First-principles data

When HfF<sub>4</sub> on Si(100)-(2×1) with each dimer atom capped by a single H (adsorbed as the whole molecule, 0.85 per square nanometre) is calculated with r2SCAN+rVV10, the net Bader charge of the adsorbate is -0.10 e and the adsorption-induced vacuum level shift is 0.47 eV.
When O2 adsorbed on Ru(0001) precovered with 1.3 dmpd per nm² (1.59 nm² cell, dmpd: 2,4-dimethylpentadienyl) is calculated with rev-vdW-DF2 (remark: an adsorbed state may be short-lived; only a state on top of the layer, and a chemisorbed one may have been missed), the net Bader charge of the adsorbate is -0.22 e, the work function change upon adsorption, ΔΦ is 0.40 eV and the upper end of the adsorbate's harmonic vibrational spectrum is 1342 cm^-1.
We ran r2SCAN+rVV10 on (3-aminopropyl)triethoxysilane adsorbed on amorphous HfO2 with 6.7 OH per nm² (adsorbed as the whole molecule, 0.42 per square nanometre) (remark: one small patch, and a learned potential made the glass) and found that its net Bader charge of the adsorbate is 0.09 e and its adsorption-induced vacuum level shift is -0.62 eV.
We ran rev-vdW-DF2 on Mo(N(CH3)2)2 adsorbed on Mo(110) and found that its net Bader charge of the adsorbate is -0.56 e, its ΔΦ (after minus before adsorption) at one adsorbate per 1.12 nm² is -1.09 eV and its upper end of the adsorbate's harmonic vibrational spectrum is 2974 cm^-1.
We ran rev-vdW-DF2 on CHNH on Si-terminated TiSi(210) (b < c < a setting) and found that its net Bader charge of the adsorbate is -1.34 e, its ΔΦ (after minus before adsorption) at one adsorbate per 0.97 nm² is -0.33 eV and its upper end of the adsorbate's harmonic vibrational spectrum is 3346 cm^-1.
When SiH2F adsorbed on Si/Ti-terminated C54-TiSi2(131) (axes a < b < c) is calculated with rev-vdW-DF2, the net Bader charge of the adsorbate is -0.45 e, the ΔΦ (after minus before adsorption) at one adsorbate per 1.11 nm² is 0.52 eV and the upper end of the adsorbate's harmonic vibrational spectrum is 1386 cm^-1.
We ran r2SCAN+rVV10 on SiH<sub>2</sub>I<sub>2</sub>/(2×2)-O/Ir(111) with a quarter monolayer of fcc-site O (adsorbed as the whole molecule, 0.98 per square nanometre) (remark: at best metastable, as a reacted form is lower in r2SCAN+rVV10) and found that its net Bader charge of the adsorbate is 0.60 e and its adsorption-induced work function change is 0.32 eV.
We ran r2SCAN+rVV10 on acetylacetone (enol) adsorbed on diamond(100)-(2×1), with one H on each dimer atom (adsorbed as the whole molecule, 0.99 per square nanometre) and found that its net Bader charge of the adsorbate is -0.01 e and its adsorption-induced vacuum level shift is -0.15 eV.
When TeEt2 adsorbed on bare Cu(111) (adsorbed as the whole molecule, 1.14 per square nanometre) is calculated with r2SCAN+rVV10, the net Bader charge of the adsorbate is 0.18 e and the adsorption-induced work function change is -1.40 eV.
When Ir(CH2CHCH2)(CH2CHCH) adsorbed on Si-terminated IrSi(011) (axes b < a < c) is calculated with rev-vdW-DF2, the net Bader charge of the adsorbate is -1.45 e, the ΔΦ (after minus before adsorption) at one adsorbate per 1.57 nm² is -0.45 eV and the upper end of the adsorbate's harmonic vibrational spectrum is 3112 cm^-1.
We ran rev-vdW-DF2 on adsorbed CH<sub>2</sub>CH on Ni/Si-terminated NiSi(111) and found that its net Bader charge of the adsorbate is -1.78 e, its ΔΦ (after minus before adsorption) at one adsorbate per 1.16 nm² is -0.30 eV and its upper end of the adsorbate's harmonic vibrational spectrum is 2970 cm^-1.
When C2 adsorbed on Al-terminated γ-TiAl(110) is calculated with rev-vdW-DF2, the net Bader charge of the adsorbate is -2.21 e, the ΔΦ (after minus before adsorption) at one adsorbate per 1.37 nm² is -0.02 eV and the upper end of the adsorbate's harmonic vibrational spectrum is 1712 cm^-1.
We ran r2SCAN+rVV10 on AlMe3 adsorbed on bare TiN(111), ending in Ti (adsorbed as the whole molecule, 1.08 per square nanometre) (remark: the program warned about an electronic state; the slab's magnetism is unchecked; the slab's magnetism is probably much exaggerated; at best metastable, as a reacted form is lower in r2SCAN+rVV10) and found that its net Bader charge of the adsorbate is -2.05 e, its adsorption-induced work function change is -0.46 eV and its absolute net spin population of the adsorbate from Hirshfeld analysis is 0.14 μ_B.
We ran rev-vdW-DF2 on Mo/N-terminated β-Mo<sub>2</sub>N(001) with adsorbed MoO<sub>2</sub>(NH)Br (remark: the program warned about an electronic state) and found that its net Bader charge of the adsorbate is -1.72 e, its ΔΦ (after minus before adsorption) at one adsorbate per 1.08 nm² is 0.37 eV and its upper end of the adsorbate's harmonic vibrational spectrum is 3404 cm^-1.
When (2,4-dimethylpentadienyl)(ethylcyclopentadienyl)ruthenium adsorbed on β-Si3N4(0001) with 6.0 F and 6.0 NH per nm² (adsorbed as the whole molecule, 0.67 per square nanometre) is calculated with r2SCAN+rVV10, the net Bader charge of the adsorbate is 0.04 e and the adsorption-induced vacuum level shift is -0.27 eV.
We ran rev-vdW-DF2 on atomic B adsorbate on the TaSi<sub>2</sub>(10-12) surface with Si termination and found that its net Bader charge of the adsorbate is -1.74 e, its ΔΦ (after minus before adsorption) at one adsorbate per 1.53 nm² is -0.09 eV and its upper end of the adsorbate's harmonic vibrational spectrum is 623 cm^-1.
When BH<sub>2</sub> on Rh(111) with 23.8 preadsorbed B atoms per nm² (simulation cell of 1.01 nm² in the surface plane) is calculated with rev-vdW-DF2 (remark: the surface itself rearranges; the layer rearranges into a lower form than its reference; an adsorbed state may be short-lived; the layer has a lower arrangement that the search missed), the net Bader charge of the adsorbate is -0.31 e, the work function change upon adsorption, ΔΦ is -0.15 eV and the upper end of the adsorbate's harmonic vibrational spectrum is 2543 cm^-1.
When Ta(NH3)Cp(CO)2 adsorbed on N-terminated ε-TaN(10-11) is calculated with rev-vdW-DF2 (remark: a bond is so stretched that an adsorbate may be little more than its pieces; a pose with a barely broken bond is lower; some starts fell apart, so it may be short-lived), the net Bader charge of the adsorbate is -1.11 e, the ΔΦ (after minus before adsorption) at one adsorbate per 1.96 nm² is -0.68 eV and the upper end of the adsorbate's harmonic vibrational spectrum is 3417 cm^-1.
When CoCp(CO)2 adsorbed on α-quartz SiO2(0001) with 9.7 geminal silanols per nm² (coverage 0.70 per nm², intact) is calculated with r2SCAN+rVV10, the net Bader charge of the adsorbate is 0.01 e and the adsorption-induced vacuum level shift is -0.38 eV.
When EtOH adsorbed on hydroxylated monoclinic ZrO2(-111), with 4.5 bridging OH per nm² (adsorbed as the whole molecule, 0.75 per square nanometre) is calculated with r2SCAN+rVV10 (remark: a bond of the surface opens), the net Bader charge of the adsorbate is 0.00 e and the adsorption-induced vacuum level shift is -0.21 eV.
We ran rev-vdW-DF2 on the CH<sub>3</sub>CO/W(110) adsorption system and found that its net Bader charge of the adsorbate is -1.21 e, its ΔΦ (after minus before adsorption) at one adsorbate per 1.14 nm² is -0.26 eV and its upper end of the adsorbate's harmonic vibrational spectrum is 2995 cm^-1.
When the CH<sub>3</sub>CH(C)NC(CH<sub>3</sub>)N/Co(0001) adsorption system is calculated with rev-vdW-DF2, the net Bader charge of the adsorbate is -1.05 e, the ΔΦ (after minus before adsorption) at one adsorbate per 0.85 nm² is -0.37 eV and the upper end of the adsorbate's harmonic vibrational spectrum is 3059 cm^-1.
When SiH<sub>2</sub>Cl<sub>2</sub> adsorbed on hydroxylated rutile SnO<sub>2</sub>(110), with 4.7 terminal OH and 4.7 bridging OH per nm² (adsorbed as the whole molecule, 0.78 per square nanometre) is calculated with r2SCAN+rVV10, the net Bader charge of the adsorbate is 0.01 e and the adsorption-induced vacuum level shift is 0.05 eV.
When adsorbed CH<sub>3</sub>C(CH)NCHCHNC(CH<sub>2</sub>)CH<sub>3</sub> on Al/Ni-terminated NiAl(110) is calculated with rev-vdW-DF2, the net Bader charge of the adsorbate is -2.09 e, the ΔΦ (after minus before adsorption) at one adsorbate per 1.64 nm² is -0.94 eV and the upper end of the adsorbate's harmonic vibrational spectrum is 3064 cm^-1.
We ran rev-vdW-DF2 on Sc(cyclo[CCHCHCHCH]) adsorbed on Al/Sc-terminated Al3Sc(111) precovered with 13.8 Al per nm² (simulation cell of 1.16 nm² in the surface plane) (remark: the surface itself rearranges) and found that its net Bader charge of the adsorbate is 0.07 e, its work function change upon adsorption, ΔΦ is -0.39 eV and its upper end of the adsorbate's harmonic vibrational spectrum is 3122 cm^-1.
We ran r2SCAN+rVV10 on acetone adsorbed on amorphous Si2N2O with 1.7 NH2, 3.4 OH and 3.4 NH per nm² (adsorbed as the whole molecule, 0.85 per square nanometre) (remark: one small patch, and a learned potential made the glass; the surface is metastable, as it has a lower form) and found that its net Bader charge of the adsorbate is -0.42 e and its adsorption-induced vacuum level shift is -0.39 eV.
When NH<sub>2</sub> on fluorinated wurtzite ZnO(10-10) with 11.9 F/nm² (adsorbed as the whole molecule, 0.75 per square nanometre) is calculated with r2SCAN+rVV10 (remark: the gap nearly closes, so it's sensitive to the cell and method; the surface is metastable, as it has a lower form; a bond of the surface opens), the net Bader charge of the adsorbate is -0.45 e, the adsorption-induced vacuum level shift is -0.33 eV and the absolute net spin population of the adsorbate from Hirshfeld analysis is 0.00 μ_B.
When NH adsorbed on the Si-terminated Mo<sub>5</sub>Si<sub>3</sub>(110) surface is calculated with rev-vdW-DF2, the net Bader charge of the adsorbate is -1.18 e, the ΔΦ (after minus before adsorption) at one adsorbate per 1.01 nm² is -0.27 eV and the upper end of the adsorbate's harmonic vibrational spectrum is 3396 cm^-1.
When MgCp2 adsorbed on hydroxylated anatase TiO2(001), with 4.7 terminal OH per nm² (adsorbed as the whole molecule, 0.78 per square nanometre) is calculated with r2SCAN+rVV10 (remark: partly dissociated, with a bond stretched by over 18%; the real surface's reconstruction is left out), the net Bader charge of the adsorbate is 0.35 e and the adsorption-induced vacuum level shift is -0.30 eV.
We ran r2SCAN+rVV10 on NH3 adsorbed on AlN(0001), with OH on three in four of the top Al atoms and H2O on the rest (coverage 1.00 per nm², intact) (remark: the slab has an unscreened polarization field; the surface is metastable, as it has a lower form; at best metastable, as a reacted form is lower in r2SCAN+rVV10) and found that its net Bader charge of the adsorbate is 0.05 e and its adsorption-induced vacuum level shift is -0.27 eV.
When atomic H adsorbed on hydroxylated bixbyite Y2O3(111), with 3.1 bridging OH per nm² (coverage 0.52 per nm²) is calculated with r2SCAN+rVV10, the net Bader charge of the adsorbate is 0.55 e, the adsorption-induced vacuum level shift is 0.51 eV and the absolute net spin population of the adsorbate from Hirshfeld analysis is 0.03 μ_B.
We ran r2SCAN+rVV10 on SiMe3(NHSiMe3) adsorbed on amorphous InGaZnO4 with 6.9 OH per nm² (adsorbed as the whole molecule, 0.86 per square nanometre) (remark: one small patch, and a learned potential made the glass; the surface is metastable, as it has a lower form) and found that its net Bader charge of the adsorbate is 0.07 e and its adsorption-induced vacuum level shift is -0.34 eV.